First-principles data

triclinic NiZn15Sn16Sb16As16 [P1] by r²SCAN+rVV10 → rigidity modulus 30 GPa, Young's modulus 76 GPa